4H polytype of PbTiO3, at equilibrium lattice parameters | DFT-LDA (remark: not checked against measurements; functionals give different forms of the perovskite cell; functionals give different forms of the 4H hexagonal cell; the 4H hexagonal cell's phonons weren't tested) | total energy with respect to the perovskite phase: 340.0 meV per formula unit
reaction Fe(CO)4(OH2)(g) + e⁻ → Fe(CO)4(g) + H2O⁺(g) + 2e⁻ | r²SCAN-D4//ωB97X-D3(BJ) (remark: not checked against measurements; the double hybrid and the other functionals disagree; a ground state's spin is unsure) | thermochemical threshold at 0 K: 12.86 eV
w-AlN | optB88-vdW//rev-vdW-DF2 (remark: not checked against measurements) | harmonic formation enthalpy at 298 K relative to solid Al and gaseous N2 at 1 bar: -1.646 eV/atom
ScF3(100) at its fivefold site, reaction Sc* + F* + CH4(g) → Sc(CH3)* + HF(g) at a top Sc atom (originally bonded to 5 F), cell area 1.62 nm² | r²SCAN+rVV10 (remark: not checked against measurements; a state may be metastable) | ligand uptake energy (negative = exothermic): 2.87 eV
[WO(OH)2(H2O)3]⁺ + H⁺ + e⁻ = [W(OH)3(H2O)3]⁺ (aqueous) | ωB97M-V/C-PCM//B3LYP-D4 with no outer waters (remark: the same calculation in ωB97M-V/SMD missed its lab check) | standard half-cell reduction potential versus SHE: -0.53 V
Ni6 cluster adsorbed on the bare WC(0001) surface with W termination, best structure from the search, no reaction with the substrate | RPBE (remark: the same calculation in r2SCAN+rVV10 missed its lab check; a larger cell may hold a lower, longer shape) | energy per atom to break the cluster up completely into isolated adatoms on the surface: 0.19 eV | adatom detachment energy (one atom, final state an isolated adatom): 0.34 eV | energy per metal atom referenced to the bulk phase of the metal: -0.17 eV | average energy per atom needed to remove all atoms of the cluster from the surface to vacuum as free atoms: 4.30 eV | splitting energy into 4-atom + 2-atom adsorbed clusters: 0.58 eV | splitting energy into 3-atom + 3-atom adsorbed clusters: 0.45 eV
low-density a-InGaZnO4 model with ρ = 5.53 g·cm⁻³, Ga atom (neighbours O at 1.81, 1.84, 1.86 and 1.87 Å; nearest metal Zn at 2.88 Å), pristine, quenched model 4 | LAK ΔSCF on r²SCAN geometries (remark: not checked against measurements; a learned potential made the glass) | ΔE_B(Ga 2p) with respect to the pristine-film Ga average: -0.36 eV
amorphous SiO2 with 4.1 OH per nm², reaction O-H* + RuO4 → O-RuO3(OH)* at a full inhibitor layer of butanoic acid (bound by nPrCOOH + OH* → C4H7O2* + H2O; 3.4 per nm²), 1.45 nm² cell, gas at 10 Pa | transition-state theory on HSE06-D3(BJ)//r²SCAN+rVV10 (remark: not checked against measurements; an unconfirmed saddle; its electronic state is in doubt; one patch of a glass that a learned potential made; the product can fall back, so it assumes a further step that takes 1 s; the slab has a lower form; with estimated vibrations) | log10 of the net turnover frequency in s⁻¹ at 150 °C, neglecting competing reactions: -31.7 | log10 of the net turnover frequency in s⁻¹ at 250 °C, neglecting competing reactions: -27.9 | log10 of the net turnover frequency in s⁻¹ at 350 °C, neglecting competing reactions: -25.4
Mo-substituted In2O3 (Ia-3, 6.25% of the In sublattice, dopant concentration 1.9×10²¹ cm⁻³), uncharged dopants in a regular array, each next to 6 oxygen atoms, r2SCAN lattice as before doping, point symmetry -3 at the dopant, SOC ignored | HSE06 on r²SCAN geometries (remark: not checked against measurements; another form is close in energy, and other methods may prefer it) | folding-corrected conduction band slope dE/dk relative to the undoped band's, at the energy one electron per dopant would fill up to: 0.97 | fraction of spectral weight remaining in the unfolded conduction band at the one-electron-per-dopant filling level: 95 % | Mo character of the conduction band at the Fermi level corresponding to one electron per dopant: 1.9 % | projected weight of the undoped conduction band on the atom to be replaced, at the level one electron per dopant would reach: 3.4 %
the reaction MoO2(CH3)Br* → MoO2Br* + CH3* on Mo(111) | harmonic transition-state theory on rev-vdW-DF2 (remark: this method missed its lab check on barriers) | log10 k_fwd (s⁻¹) at 200 °C: 12.5 | log10 k_fwd (s⁻¹) at 300 °C: 12.6 | log10 k_fwd (s⁻¹) at 400 °C: 12.6 | base-10 logarithm of the per-site reverse rate constant in s⁻¹ at 300 °C and unit coverages: 9.6
ZrSe2(1L)/Ga2Se3(1L) stack (polar Ga2Se3, α-In2Se3 prototype), commensurate 1×1 on 1×1 cell with the polar layer strained, on reversal of that layer's dipole to point toward ZrSe2 instead of away | r²SCAN+rVV10 (remark: not checked against measurements; rough, as the gap is nearly or fully closed) | total-energy change per area, ΔE_tot/A: 0.75 meV/Å^2 | shift in CB offset, ZrSe2 edge minus polar-layer edge: -1.188 eV | variation of the average electric potential at the ZrSe2 atomic positions, measured from the corresponding polar-layer average: 1.185 V
hexagonal KAu4In6 [P-6m2], r²SCAN geometry | r²SCAN with spin–orbit coupling | product of bulk resistivity and electron mean free path for current along a, with constant mean free path: 23.3 ×10⁻¹⁶ Ω m² | ρλ along the c axis at constant λ: 13.9 ×10⁻¹⁶ Ω m² | ρ×λ figure of merit (constant mean free path, from the isotropic average of the conductivity tensor): 19.0 ×10⁻¹⁶ Ω m²
Pca2₁ ZrO2 with 6.25% Ga on cation sites and 3.12% F on anion sites, zero external stress, single Zr30Ga2O62F2 SQS cell, concerted ferroelectric switching by O migration across the cation layers via Pbcm | DFT-LDA (remark: not checked against measurements) | ΔE_sw (switching barrier): 117.6 meV per formula unit | energy of the switched state relative to the initial state, with the dopant sites unchanged: 0.3 meV per formula unit | c-axis spontaneous polarization, half the polarization change on switching: 69.7 μC cm⁻²
amorphous Al2O3 surface bearing 7.2 OH groups per nm², reaction O-H* + MoO2Cl2 → O-MoO2Cl* + HCl at a full inhibitor layer of ethanol (bound by EtOH + OH* → C2H5O* + H2O; 5.4 per nm²), 1.11 nm² supercell, gas pressure 10 Pa | transition-state theory on ωB97M-V//r²SCAN+rVV10 (remark: not checked against measurements; one patch of a glass that a learned potential made; the slab has a lower form; with estimated vibrations) | log10 of the forward rate constant from the adsorbed state (s⁻¹) at 400 °C: 8.9
bare AlN(10-10), reaction Zn (adatom) + Al (top layer) → Zn (top layer) + Al (adatom) (an adatom's exchange into the top layer), surface supercell of 1.23 nm² | transition-state theory on ωB97M-V//r²SCAN+rVV10 (remark: not checked against measurements) | log10 k (k in s⁻¹) at 1100 °C: 4.4 | log10 k (k in s⁻¹) at 1350 °C: 5.7 | log10 k (k in s⁻¹) at 1600 °C: 6.7
amorphous In-Ga-Zn oxide (In:Ga:Zn = 2:1:3), O atom (of a hydroxyl; neighbours In at 2.11 Å (which has 5 O), In at 2.25 Å (6 O); H at 0.980 Å; 0.98 Å from the defect) at interstitial H (charge -1; as a hydroxyl; nearest metals In at 2.5 Å, Zn at 2.7 Å, In at 2.8 Å, In at 2.8 Å and In at 3.1 Å) | HSE06 on r²SCAN geometries (remark: such values missed their lab check; a learned potential made the glass; it may ionize in a larger cell; metals trap two of the electrons, and in HSE06 such forms are almost never as stable as charge +1; includes a lasting rearrangement of the glass) | NQCC C_Q for ¹⁷O: -5.85 MHz | η_Q: 0.58